First-principles data

Task: estimate the DFT (r2SCAN) result for bcc Mo Σ3 (112)[1-10] symmetric tilt grain boundary containing W solute (replacing the least crowded molybdenum atom, one solute atom for every 0.73 nm²) (remark: this method missed its lab check).
Answer: impurity segregation energy with respect to the substitutional position in bulk Mo (negative = attractive) 0.01 eV